TPSS run on Ca1 Mg1 Mn3 O8 in No. 8 (remark: doubtful) finished: electron band mass = 2.23 m₀